Simulation summary

| Crystal | Case | Theory | Remark | ΔE_seg (L6 → L4), <0 favourable [eV] | Sixth-to-top-layer segregation energy, site H evolved as ½ H2 (negative = favourable) [eV] |
|---|---|---|---|---|---|
| H-terminated Ge(110) | neutral S atom on Ge's site, in-plane supercell area 1.36 nm² | RPBE//r²SCAN+rVV10 | r2SCAN+rVV10 missed its lab check | -0.01 | -1.11 |